DFT results

Calculations on Mg₃La₃Pt₂Pd (space group P6̄2m) (under biaxial strain of +0.5% in the (0001) plane) with DFT (r2SCAN) yield a lattice constant a of 7.742 Å, a unit-cell parameter c of 4.116 Å, a density ρ of 7.665 g cm⁻³, a mean nearest-neighbour distance of 2.928 Å, a d_min(Mg–first shell) of 2.745 Å and a longest Mg bond length in the first coordination shell of 3.493 Å.